Computed values

Calculations on the Y-Au-Al compound YAu2Al2 (I4/mmm, no. 139) with HSE06 (remark: without LO-TO splitting) yield an ω_max(Γ) of 309 cm-1.
Calculations on the Nb-Mo compound Nb5Mo3 (P4/mmm, no. 123) with PBEsol (remark: without LO-TO splitting) yield an ω_max(Γ) of 257 cm-1.